hydroxylated monoclinic HfO2(-111), with 2.3 terminal OH and 2.3 bridging OH per nm², surface O atom (bonded to H and Hf, and to Zr of the adsorbate; level with the adsorbate-free surface's top heavy atom) beside intact adsorbed Zr(NMe2)4, coverage 0.76 per nm² by HSE06 ΔSCF on r2SCAN+rVV10 geometries (remark: its lab check passed, but had no case like this; at best metastable, as a reacted form is lower) → O 1s BE (vs. E_vac of the adsorbate-free surface, one-point calibration to experiment) 536.88 eV, binding energy offset of the oxygen 1s photoemission peak from the substrate's own peak 1.69 eV
SiO2(101) (α-cristobalite, single SiOH: 4.9 nm⁻²), surface O atom (bonded to Si, and to Zn of the adsorbate; 0.3 Å below the adsorbate-free surface's top heavy atom) beside the adsorbed product of the step Zn-O-H* + HfCl4 → Zn-O-HfCl3* + HCl (earlier: ZnMe2 binds at O-H and loses Me as CH4, then H2O replaces the grafted group's Me with OH, releasing CH4), adsorbed at an areal density of 0.61/nm² by PBEsol ΔSCF on r2SCAN+rVV10 geometries (remark: its lab check passed, but had no case like this; the product may have lower forms) → O 1s BE (vs. E_vac of the adsorbate-free surface, one-point calibration to experiment) 536.54 eV, binding energy offset of the oxygen 1s photoemission peak from the substrate's own peak -1.40 eV
a-Al2O3 with F coverage of 7.2 nm⁻², surface O atom (bonded to 3 Al; 2.4 Å below the adsorbate-free surface's top heavy atom) beside reacted AlMe3 (split into C2H6Al (on F) and CH3 (on Al)), adsorbed at an areal density of 0.90/nm² by r2SCAN ΔSCF on r2SCAN+rVV10 geometries (remark: its lab check passed, but had no case like this; one small patch, and a learned potential made the glass; the surface is metastable, as it has a lower form; other products may be lower) → O 1s BE (vs. E_vac of the adsorbate-free surface, one-point calibration to experiment) 537.82 eV, binding energy offset of the oxygen 1s photoemission peak from the substrate's own peak 0.10 eV, initial-state contribution to the O 1s core-level shift relative to the substrate peak -0.12 eV, screening component of the substrate-referenced oxygen 1s binding-energy shift 0.22 eV